r2SCAN gives Cd3ZnSe3Te (space group Cm) (-0.75% uniaxial strain along [100]) (remark: without LO-TO splitting) a highest zone-center phonon frequency of 195 cm⁻¹.